Computed values

* In3Al4P4As3 in R3m: PET-OMat-S (machine-learned potential) bulk modulus K 64 GPa